{"formula": "substrate-free HfO₂ film with a thickness of 6 cation layers, cut parallel to the (001) plane of the polar Pca21 crystal", "case": "polar axis c, 1×2 cell, with 2 × (OH⁻ added on the positive face and H⁺ added on the negative face), doped with 1 La for Hf and 1 F for O per 52 Å² cell, dopants in the middle layers", "xc": "LDA on r²SCAN+rVV10 geometries", "remark": "not checked against measurements; sensitive to the arrangement of H; its sign can depend on which middle layer the dopants took", "vacuum-level offset of the doped film minus that of the undoped film (positively polarized surface relative to negatively polarized surface) [eV]": -1.11}
{"formula": "MoSi₂", "sg": "I4/mmm, tetragonal", "case": "C11b, uniaxial tension along [001] superimposed on a constant 4 GPa hydrostatic pressure, remaining stresses relaxed, stress and strain zeroed at the hydrostatic state", "xc": "DFT-r2SCAN", "true tensile stress at 1% strain [GPa]": 5.10, "true tensile stress at 2.5% strain [GPa]": 12.1, "true tensile stress at 5% strain [GPa]": 21.8, "true tensile stress at 7.5% strain [GPa]": 29.2, "true tensile stress at 10% strain [GPa]": 34.3}
{"formula": "amorphous In-Ga-Zn oxide (In:Ga:Zn = 1:2:1)", "case": "In atom (bonded to 5 O and 1 H; to 6 O without the defect; 2.08 Å from the defect) at an O vacancy holding one H (charge +1; as H on metal; the missing O was bonded to 2 In and 1 Ga; nearest metals In at 2.0 Å, In at 2.1 Å, Ga at 3.0 Å, In at 3.3 Å and Zn at 3.3 Å)", "xc": "DFT-r2SCAN", "remark": "not checked against measurements; a learned potential made the glass; without the cell's charged background, about 0.2 eV higher per unit of positive charge; with the core hole its sign may differ", "initial-state ΔBE(In 1s) vs. the In mean in the defect-free film [eV]": -0.07, "change in the atom's initial-state In 1s binding energy on introducing the defect [eV]": 0.67}
{"formula": "tetragonal (P42/nmc) HfO2 with Ba on 3.12% of the cation sites and compensating vacancies on 1.56% of the O sites", "case": "clamped to the polar phase's (111) plane at -1% biaxial strain, in its own lowest orientation, one quasi-random Hf31BaO63 cell", "xc": "r²SCAN+rVV10", "remark": "the tetragonal cell is distorted, and is tetragonal only on average", "average transverse effective charge Z*_T of Ba [e]": 2.79, "average transverse effective charge Z*_T of Hf [e]": 5.25, "average transverse effective charge Z*_T of O [e]": -2.63}